Computed values

At the hybrid DFT (HSE06) level, Fr3CsPt2H4 (Amm2) (-1.5% biaxial strain in the (100) plane) shows a maximum distance from Fr to its first-shell neighbors of 3.724 angstrom.

According to DFT (r2SCAN), FrK4Br5 (Immm) (+2.4% uniaxial strain along [010]) has a maximum distance from Fr to its first-shell neighbors of 3.629 angstrom and an average transverse strain of -0.260 %.